formula & space group & method & remark & total magnetic moment per atom [Bohr magnetons per atom] \\
\hline
NaCu3O4 & Pm-3n & r²SCAN+U & - & 0.06 \\
Cu$_{2}$O$_{4}$Y & C2/c, No. 15 & DFT-HSE06 & - & 0.00 \\
Ba3Nb2Mo2O12 & Ama2 & DFT-PBEsol & - & 0.00 \\
Li3SrCuTe3 & R3m & r²SCAN+rVV10 & - & 0.00 \\
CoGaNbO6 & #150 & r²SCAN+U & - & 0.00 \\
Tl2Sn2TaO5 & P2/c & DFT-r2SCAN & - & 0.00 \\
F$_{2}$HO$_{4}$PZr & P2, No. 3 & DFT-r2SCAN & - & 0.00 \\
FOV & P-1, No. 2 & r²SCAN+U & the magnetic order is undecided & 0.00 \\
GaO$_{3}$Y & C2/c, No. 15 & DFT-r2SCAN & - & 0.00 \\
thiospinel Cr$_{2}$MgS$_{4}$ & - & DFT-r2SCAN & - & 0.86 \\
Ca2Sb2O7 & P3121 & DFT-r2SCAN & - & 0.00 \\
ordered Sc$_{0.4}$Ga$_{0.6}$N & Cmc2$_{1}$, No. 36 & DFT-r2SCAN & - & 0.00 \\
FeO & I4/mmm, No. 139 & r²SCAN+U & - & 0.00 \\
Li8TiP4 & P42mc & DFT-r2SCAN & - & 0.00 \\
PtAu2CrO6 & P2 & r²SCAN+U & - & 0.22 \\
O$_{7}$Ru$_{2}$Si & I-4m2, No. 119 & r²SCAN+rVV10 & - & 0.00 \\
MgS & F-43m & r²SCAN+rVV10 & - & 0.00 \\
LaMnFeCrN4 & Cc & DFT-r2SCAN & - & 0.25 \\
Br$_{7}$IrPt & P-1, No. 2 & r²SCAN+rVV10 & - & 0.00 \\
N$_{2}$TaZn & Pmma, No. 51 & DFT-r2SCAN & - & 0.00 \\
CuO$_{6}$Rh$_{2}$ & Pnnm, No. 58 & r²SCAN+U+rVV10 & - & 0.00 \\
Hf$_{2}$N$_{4}$Ti & I-42d, No. 122 & DFT-r2SCAN & - & 0.00 \\
Nb$_{2}$O$_{6}$Se & Cmm2, No. 35 & r²SCAN+rVV10 & - & 0.00 \\
HgTeTl$_{2}$ & P4/mmm, No. 123 & r²SCAN+rVV10 & - & 0.00 \\